| crystal | space group | case | functional | remark | result |
|---|---|---|---|---|---|
| beta-Ga₂O₃ | C2/m | Li-Fe pair (Liᵢ–Fe_Ga), global-minimum configuration found for each charge state | HSE | not checked against measurements | (1+/0) level relative to the valence band maximum 3.07 eV; shift per unit pressure of the (+1/0) defect level measured from the valence band edge, ET − EV 13 meV/GPa; d(EC − ET)/dp, +1/0 level 33 meV/GPa |
| aqueous conversion of [Zr(C2H4NO2)(OH)2(H2O)3]⁺ (pentagonal bipyramidal, singlet, ligand bound by 1 amine N and 1 carboxyl O) to [Zr(C2H5NO2)(OH)3(H2O)]⁺ (octahedral, singlet, ligand bound by 2 carboxyl O, protonated at amine N) | - | balanced by liquid water; ligand, in any protonation state: glycinate | r2SCAN-D4/SMD//B3LYP-D4 with no outer waters | not checked against measurements | standard-state Gibbs free energy change (25 °C) 0.8 kJ mol⁻¹ |
| S-adsorbed Ir(100) (θ = 10.2 S/nm², initially adsorbate-free surface) | - | periodic surface cell, 1.18 nm² in area | r2SCAN+rVV10 | from a provisional projection | baseline mean ICOHP per surviving Ir–Ir back bond, prior to modification, surface Ir that goes on to bond 2 added S -1.62 eV; avg. ICOHP (Ir–Ir back bonds, intact), after modification, surface Ir bound to 2 added S -1.39 eV |
| surface-hydroxylated (0001) α-Al₂O₃ (areal density of bridging OH = 15.3 nm⁻²) | - | surface O atom (bonded to H and 2 Al, and to Al of the adsorbate; donating an H bond to O; 0.1 Å above the adsorbate-free surface's top heavy atom) beside the adsorbed product of the step O-AlEt2* + H2O2 → O-AlEt(OEt)* + H2O (earlier: AlEt3 monomer binds at O-H and loses Et as C2H6), coverage 0.73 × 10¹⁴ cm⁻² | r2SCAN on r2SCAN+rVV10 geometries | the product may have lower forms | Bader effective charge of oxygen in the ground state -1.56 e; Bader atomic charge q(O) in the core-hole final state, hole charge counted -0.94 e |
| CoSi2 | Fm-3m | Fe migration by the interstitial mechanism | PBEsol on r2SCAN geometries | - | magnetic moment of Fe at the transition state 1.10 μ_B |
| diamond-cubic Ge | - | C-Bi pair (C_Ge–Bi_Ge), at the measured lattice, charge -1, C3v symmetry, local vibrational mode: the highest of 2, 2-fold degenerate | RPBE | the structure may be metastable in r2SCAN; may depend on the cell's size and k-points | harmonic frequency ω 564 cm-1 |
| gaseous YCp2(SH)⁺ | - | doublet, cation of: bis(cyclopentadienyl)(sulfanyl)yttrium | ωB97X-D3(BJ) | - | energy of zero-point vibrations 4.839 eV |
| elementary step SiF₂I* → SiFI* + F* at the Si/Ti-terminated (0001) surface of Ti₅Si₃ | - | - | harmonic transition-state theory on rev-vdW-DF2 | this method missed its lab check on barriers; the program warned about an electronic state; the barrier may be too low, as DFT didn't follow the whole path | log10 kf(200 °C) in s⁻¹ 7.6; log10 kf(300 °C) in s⁻¹ 8.6; log10 kf(400 °C) in s⁻¹ 9.2; log10 of the reverse rate coefficient in s⁻¹ per surface site at 300 °C, for unit coverages of the reacting species -0.8 |
| amorphous InGaZnO₄ with 6.9 OH/nm² | - | band of the Ga-O stretch of OH bonded to Ga (one mode per cell) at the reacting site after the step O-H* + SiMe3(NMe2) → O-SiMe3* + HNMe2, computational cell 1.2 nm² in area | r2SCAN+rVV10 | one small patch, and a learned potential made the glass; the product may have lower forms | average length of the stretching bonds 1.825 Å; interatomic force constant along the bond axis, from the Cartesian Hessian 16.3 eV/Å² |
| bare β-Si3N4(10-10) | - | C atom (bonded to 3 H and O) of intact adsorbed MeOH, coverage 0.76 per nm² | HSE06 ΔSCF on r2SCAN+rVV10 geometries | its lab check passed, but had no case like this; less sure, as electrons probably drifted into a level that the hole pulls down | EB(C 1s) (adsorbate-free surface E_vac = 0, calibrated to one experimental line) 294.05 eV |
| amorphous Zn2SiO4 | - | reaction Zn-O + HF → Zn-F + H-O of one molecule with one Zn-O bond, at one 2.03 Å bond picked for a low product, with the attacked Zn bonded to 4 O, and the leaving O to 1 Si and 2 Zn at angles of 91° and 139° to the bond | r2SCAN+rVV10 | a learned potential made the glass; other bonds change too; the molecule splits at another bond first; the attacked bond doesn't fully break | reaction-energy zero-point correction ΔZPE (free gas and pristine glass as reference) 0.07 eV |
| amorphous indium zinc oxide with an atomic In:Zn ratio of 2:1 | - | H atom (neighbours Zn at 1.70 Å (which has 4 O), Zn at 1.74 Å (4 O), In at 2.39 Å (3 O); nearest O at 2.74 and 2.82 Å) at an O vacancy holding one H (charge -1; as H on metal; the missing O was bonded to 2 In and 1 Zn; nearest metals In at 1.4 Å, In at 2.0 Å, Zn at 3.1 Å, Zn at 3.2 Å and In at 3.7 Å) | LAK on r2SCAN geometries | such values missed their lab check, which had only other elements; a learned potential made the glass; metals trap two of the electrons, and in HSE06 such forms are almost never as stable as charge +1; includes a lasting rearrangement of the glass; the sign means little, as η is near 1 | ²H C_Q -0.042 MHz; EFG tensor asymmetry 0.95 |
| Ni₂Si | Pnma | diffusion of interstitial Br, kick-out configuration with Br in place of Si at the energy minimum, transport along the fastest axis [001], HBr/H₂ atmosphere with 1 bar of each gas, hypothetical dilute solution with no compound forming | r2SCAN + harmonic transition-state theory | not checked against measurements; the whole cell distorts with the interstitial, so it may depend much on the cell's size; the small cell strains the interstitial, raising its energy; the small cell strains the saddle, raising its energy; the whole cell distorts at a saddle, so it may depend much on the cell's size; one saddle of the network is mostly a move of host atoms, with an assumed prefactor; an unconverged hop may be higher; a lower path may have been missed | log₁₀[Φ/(atoms m⁻¹ s⁻¹)] at 100 °C -105.3; log₁₀[Φ/(atoms m⁻¹ s⁻¹)] at 400 °C -50.9; log₁₀[Φ/(atoms m⁻¹ s⁻¹)] at 800 °C -25.6 |
| GaSb | F4̄3m | PKA on the Sb sublattice, [1 0.08 0.09] recoil in a 144-atom cell at 0 K, 4-fold Ga coordination, launched 55° from the vector to a bonded neighbour, initial line of flight passing 1.6 Å from the Ga atom 4.8 Å ahead | r2SCAN molecular dynamics | not checked against measurements | stored energy E_stored of the relaxed displacement damage from a primary knock-on atom of 14.3 eV 1.40 eV; stored energy E_stored of the relaxed displacement damage from a primary knock-on atom of 15.7 eV 6.72 eV; stored energy E_stored of the relaxed displacement damage from a primary knock-on atom of 17.2 eV 6.50 eV |
| wurtzite AlN | P63mc | Sc on Al's site next to interstitial H, net spin 0 μB at charge +1 and 1 μB at charge 0, in a metastable form at charge 0 | r²SCAN | one charge is never the lowest (negative U); such barriers missed their lab check, and real ones can be far lower | classical electron capture barrier at charge +1 from the configuration coordinate diagram 0.02 eV; Marcus barrier for electron capture in charge state +1 0.03 eV |
| wurtzite GaN | P6₃mc | interstitial Fe, 1 × 10^20 defects per cm^3, each with charge +3 and 5 unpaired electrons, no scattering by free carriers, mean over crystal directions | r2SCAN + T-matrix and Boltzmann transport | this method missed its lab check on dopants that give free carriers; the defect's scattering is probably a little low; leaves out scattering by the defect's spin or reorientation | phonon thermal conductivity degradation (T = 300 K) 59 %; additional thermal resistivity at 300 K 6.1 m K/kW |
| GaAs | F4̄3m | Cu interstitial at the Ga core of the vacancy-type Frank partial, b = 1/3⟨111⟩, line direction ⟨110⟩, stacking fault on (111), lowest-energy core structure found, one defect per 16.0 Å of dislocation line | r²SCAN | this method missed its lab check in Si; includes the potential of a charged line, which depends on the cell | dislocation binding energy for a Fermi level 0.09 eV above the valence band maximum, positive if attractive 0.72 eV; dislocation binding energy for a Fermi level 0.85 eV above the valence band maximum, positive if attractive 1.18 eV |
| amorphous mixed oxide of indium, gallium and zinc in the atomic proportions 2:3:1 | - | O atom (bonded to 2 In, 1 Ga and 1 Zn at 1.88 to 2.31 Å), pristine structure from quench run 8 | r²SCAN | such values missed their lab check; a learned potential made the glass | electric quadrupole coupling constant C_Q of the O-17 nucleus 5.56 MHz; EFG tensor asymmetry 0.30 |
| amorphous indium zinc oxide with an atomic In:Zn ratio of 1:3 | - | In atom (bonded to 6 O; 3.18 Å from the defect) at an O vacancy with one H 3.9 Å away (charge -1; as H on metal; the missing O was bonded to 1 In and 3 Zn; the metals nearest to the vacant site are Zn at 1.5 Å, Zn at 1.7 Å, Zn at 1.8 Å, Zn at 2.6 Å and Zn at 2.9 Å) | r²SCAN | not checked against measurements; a learned potential made the glass; metals trap two of the electrons, and in HSE06 such forms are almost never as stable as charge +1; without the cell's charged background, about 0.2 eV higher per unit of positive charge; with the core hole its sign may differ | In 1s XPS binding energy shift (initial-state approximation) referenced to the mean of all In sites in the defect-free film -0.21 eV; In 1s binding energy shift in the initial-state approximation, relative to the same atom without the defect -0.10 eV |
| O_i near the SiO₂/4H-SiC interface on the polar c-plane faces | - | 0.7 Å into the amorphous SiO2 from interface 1, the Si face, (0001), of 4H-SiC against SiO2, bonded to 1 C + 1 Si at charge +2, bonded to 1 Si at charge -2 | HSE | one site in one model; this method missed its lab check | isotropic hyperfine constant a_iso for C1̄3 on the atom carrying the most spin, charge state +1 76.5 MHz |
| amorphous indium gallium oxide with an atomic In:Ga ratio of 3:1 | - | O atom (bonded to 3 In and 1 Ga; 2.66 Å from the defect) at an O vacancy holding one H (charge +1; as H on metal; the missing O was bonded to 2 In and 2 Ga; nearest metals Ga at 1.9 Å, In at 2.3 Å, Ga at 2.4 Å, In at 2.5 Å and Ga at 3.4 Å) | HSE06 on r2SCAN geometries | such values missed their lab check; a learned potential made the glass; the structure isn't a minimum in HSE06; includes a lasting rearrangement of the glass | electric quadrupole coupling constant C_Q of the O-17 nucleus -4.16 MHz |
| bare monoclinic-phase HfO₂ (1̄11) substrate | - | surface O atom (bonded to 2 Hf, and to Co of the adsorbate; level with the adsorbate-free surface's top heavy atom) beside the adsorbed product of the step CCTBA → CO* + C11H10Co2O5* (CCTBA dissociates at its Co-C bond), coverage 0.76 × 10¹⁴ cm⁻² | HSE06 ΔSCF on r2SCAN+rVV10 geometries | its lab check passed, but had no case like this; the product may have lower forms | EB(O 1s) (adsorbate-free surface E_vac = 0, calibrated to one experimental line) 534.72 eV; O 1s core-level shift with respect to the substrate line -0.77 eV |
| Nb substituting for Ta in amorphous Ta₅₀Si₂₀N₃₀ | - | unweighted average over sites | r²SCAN | not checked against measurements; a learned potential made the glass; sites were chosen for an easy hop of the host's atom | binding energy to a neighboring Ta vacancy (positive = attractive) 0.01 eV; Em (hop into adjacent Ta vacancy) 1.63 eV; vacancy-hop activation energy relative to Ta self-diffusion (migration barrier difference minus binding energy) -0.15 eV |
| a shorted capacitor of polar (Pca21) Hf0.5Zr0.5O2 (111) between Ir(111) electrodes | - | 6 cation planes thick, ordered alloy, fcc Ir strained to fit the film, abrupt single-domain model, polarization counted from cubic fluorite, with 1/2 N added for each outermost cation at its top interface, polarized toward the top interface | r2SCAN+rVV10 | not checked against measurements | zero-field Pz of the mid-film structure (cubic fluorite reference) 35.4 μC cm⁻²; electric displacement field at the center of the film 35.8 μC cm⁻²; strain normal to the interface at the film's mid-thickness, taking bulk with the same in-plane lattice as zero -0.1 %; mean bulk cation–anion polar displacement along the out-of-plane direction 0.17 Å |
| monoclinic ZrO2 | P21/c | interstitial C, net spin 1 μB at charge -3 and 0 μB at charge -4, in a metastable form at charge -3 | DD-r2SCAN | one charge is never the lowest (negative U); the same atoms are lower as another defect; such values missed their lab check | structural relaxation energy of the q = -3 state from the atomic positions of the q = -4 state 1.31 eV; S (q = -3, from the q = -4 geometry) 53; effective mode energy in charge state -3, one-dimensional -3/-4 configuration coordinate 21 meV; structural relaxation energy of the q = -4 state from the atomic positions of the q = -3 state 1.36 eV; S (q = -4, from the q = -3 geometry) 50; effective mode energy in charge state -4, one-dimensional -3/-4 configuration coordinate 23 meV |
| amorphous gallium zinc oxide with an atomic Ga:Zn ratio of 1:2 | - | Zn atom (bonded to 4 O; 2.74 Å from the defect) at interstitial H (charge -1; as H on metal; nearest metals Zn at 1.6 Å, Zn at 2.0 Å, Zn at 2.7 Å, Zn at 2.9 Å and Zn at 3.0 Å) | r²SCAN | such values missed their lab check; a learned potential made the glass; usually not the lowest form at this charge; includes a lasting rearrangement of the glass | ⁶⁷Zn quadrupolar coupling constant C_Q 29.0 MHz; EFG tensor asymmetry 0.46 |
| polar Pca2_1 Hf₀.₅Zr₀.₅O₂(001) slab between the (110) faces of two molybdenum electrodes shorted together | - | 8 cation planes thick, ordered alloy, bcc Mo strained to fit the film, abrupt single-domain model, polarization counted from cubic fluorite, with W in place of all the outermost cations and 1 O added for each outermost cation at its top interface, at the bottom electrode | RPBE on r2SCAN+rVV10 geometries | the same calculation in r2SCAN+rVV10 missed its lab check; includes any change in the interface's bonding | n-type Schottky barrier for P away from the electrode relative to P toward it 0.14 eV |
| clean (110)-oriented InSb surface | - | reaction Si2H6(g) → SiH3* + SiH3* (dissociative adsorption; SiH3 goes to the In atom and SiH3 to the Sb atom) at two bonded surface atoms (bare In and bare Sb), slab model with a 1.80 nm² lateral cell | rev-vdW-DF2//r2SCAN+rVV10 | not checked against measurements | ΔE_ads before reaction (negative if bound) -0.45 eV; reaction energy relative to the separated reactants -0.55 eV |
| single V adatom on the Mo(100) surface | - | - | GGA-PBEsol | the same calculation in r2SCAN+rVV10 missed its lab check on metal adatoms | Eb of the adatom relative to the free atom (negative = bound) -6.103 eV |
| gaseous PdF(hfac) | - | name: fluoro(hexafluoroacetylacetonato)palladium | G0W0@ωB97X-D3(BJ)//ωB97X-D3(BJ) | not checked against measurements | ionisation energy of occupied level 7, counted from the highest, degenerate levels grouped 13.1 eV; ionisation energy of occupied level 8, counted from the highest, degenerate levels grouped 13.9 eV; ionisation energy of occupied level 9, counted from the highest, degenerate levels grouped 14.7 eV; ionisation energy of occupied level 10, counted from the highest, degenerate levels grouped 15.5 eV; ionisation energy of occupied level 11, counted from the highest, degenerate levels grouped 15.9 eV; ionisation energy of occupied level 12, counted from the highest, degenerate levels grouped 16.0 eV |
| surface reaction SiCl₄_ad → SiCl₃_ad + Cl_ad on Si-terminated TaSi₂(101̄2) in the presence of 6.5 coadsorbed I per nm² | - | slab area 1.53 × 10⁻¹⁴ cm² per cell | r2SCAN+rVV10//rev-vdW-DF2 | the same calculation in rev-vdW-DF2 missed its lab check on clean surfaces' barriers; the barrier may be too high, as the path starts above the reactants' lowest state; the surface itself rearranges; the layer rearranges into a higher form than its reference, and a lower one may exist; the search may have missed a lower arrangement of the layer; DFT didn't follow the whole path | transition-state level on the energy profile, with the gas-phase reactant as zero 2.80 eV; change in apparent activation energy relative to the clean surface, both measured from the gas phase 2.64 eV |
| Ga-Gd co-doped wurtzite AlN with 4.17% Ga and 4.17% Gd on the cation sites | - | σ = 0, monodomain, single SQS configuration, Al₄₄Ga₂Gd₂N₄₈ | r²SCAN | the same calculation in r2SCAN+rVV10 missed its lab check | piezoelectric strain coefficient d33 5.4 pm/V; piezoelectric strain coefficient d31 -2.3 pm/V; piezoelectric strain coefficient d15 -3.0 pm/V; d33,f (clamped film, along c) 4.03 pm/V |